Calculated properties

According to r2SCAN on r2SCAN+rVV10 geometries, an S atom (bonded to 2 H, and to Ti of the surface; donating 2 H bonds to O) of intact adsorbed H2S on bare anatase TiO2(101) (coverage 0.86 per nm²) has a ground-state Bader charge of S of -0.02 e, a final-state Bader charge of S, including the core-hole charge of -0.07 e and an increase in the adsorbate's Bader electron population with the core hole (an overestimate of the charge transfer) of 0.20. According to HSE06 (relaxed in HSE06), Cl interstitial defect in amorphous Ga2O3 (per-site values, averaged) (remark: a learned potential made the glass; not checked against measurements; a lower hop is often missed; one hop doesn't show how mobile it is) has a minimum single-hop activation energy for Cl migration, q = -1 of 1.80 eV. According to RPBE on rescaled rev-vdW-DF2 geometries, outdiffusion of atomic oxygen at the silicon/titanium-terminated TiSi(210) surface (axes b < c < a, the most weakly bound atom of an adsorbed layer of 5.1 O atoms/nm² (5 per cell), with the others left on the surface, from its most stable site up to 2.15 Å deep to that on the surface) (remark: not checked against measurements; the saddle leads to a state with a displaced host atom) has an overall barrier height excluding zero-point energy of 0.51 eV. At the LAK on r2SCAN geometries level, a Zn atom (bonded to 4 O; 3.47 Å from the defect) at interstitial H (charge -1; as H on metal; nearest metals Zn at 1.6 Å, Zn at 1.6 Å, Zn at 2.6 Å, Zn at 2.7 Å and Zn at 2.9 Å) in amorphous In-Zn-O with In:Zn = 1:5 (remark: such values missed their lab check; a learned potential made the glass; the structure isn't a minimum in HSE06; usually not the lowest form at this charge; includes a lasting rearrangement of the glass) shows a ⁶⁷Zn quadrupolar coupling constant C_Q of 23.3 MHz. At the level of a mean-field microkinetic model on r2SCAN+rVV10//rev-vdW-DF2 (worse than guessing on published processes), Ir growth on Ir(211) by thermal ALD with alternating pulses of Ir(C2H4)2(acac) and H2 (doses: 10 Pa for 2 s then 100 Pa for 10 s, with 5 s purges, acac: acetylacetonate) (remark: this model missed its lab check; every site acts as a step edge in the model; the model has no sink for the precursor's carbon, so any that stays limits growth; no sign that the precursor is stable) shows an atomic layer deposition window, upper temperature (scanned 50–400 °C) of 400 °C. According to hybrid DFT (HSE06), substitutional Ge on the Si site paired with substitutional O on the C site in 4H-silicon carbide (4H polytype, charge +1, spin 1/2, on the hexagonal site of C and the quasi-cubic site of Si, about Cs symmetry, nucleus: Ge with 3 C at 1.93 Å, part of the defect and with the most spin) (remark: the isotropic part lacks core polarization) has an a_iso(⁷³Ge) of -198 MHz and a ⁷³Ge axial hyperfine parameter b (defined by A∥ = a + 2b) of -26.7 MHz. According to hybrid DFT (HSE06), H interstitial near the Ge(001) interface with SiO2 (0.4 Å from interface 2 in a-SiO2, bonded to 1 O for q = +1 and to 1 O for q = -1) (remark: one site in one model; a metastable level; includes a wider rearrangement of the stack; its rebonding leaves an atom further out short of a bond; the H stays a proton, with its electrons on the stack's own atoms; its depth differs with its charge; this method missed its lab check) has a thermodynamic transition level ε(0/-1) relative to the Ge valence band maximum of 0.08 eV, a separation of the Ge conduction-band bottom from the 0/-1 charge-state transition level, E_CBM − ε of 0.58 eV, a trap energy E_T − E_V for the 0/-1 transition, with respect to the a-SiO2 valence band of 3.84 eV and a trap level (0/-1) below E_C of a-SiO2 of 3.63 eV. At the ωB97M-V/C-PCM//B3LYP-D4 level, the oxidation of the Si–Ge bond in the SiGe cluster model Si(GeH3)(SiH3)(OH)-GeH3 by H2O2 in aqueous solution (microsolvated by 3 additional H2O, c(etchant) = 1 mol/L, oxidation in multiple steps) (remark: this method missed its lab check; ωB97M-V's barriers for Ge and SiGe are far above those from measured etch rates) shows a ΔG‡ at 25 °C (maximum rise in G from the reactants or any prior minimum) of 97.5 kJ/mol and a log10 of the pseudo-first-order Eyring rate constant per bond in s⁻¹ at 25 °C and 1 mol/L etchant of -4.3.